At the PBE level, Bi3Ni4Sb (P-3m1) (P-3m1-type order, 25% pairs of dissimilar atoms) shows a computed band-gap energy of 0.00 eV.